DFT (r2SCAN) gives Y4Co4In (C2/m) a volume of 20.4 Å³ per atom.
DFT (r2SCAN) predicts that Al2SiSr2 (C2/m) has a volume of 27.9 Å³ per atom.
DFT (r2SCAN) predicts that BMg8Pt4 (Fd-3m) has a volume of 17.6 Å³ per atom.
DFT (r2SCAN) predicts that CrNi5Rh6 (Cmmm) has a volume of 12.6 Å³ per atom.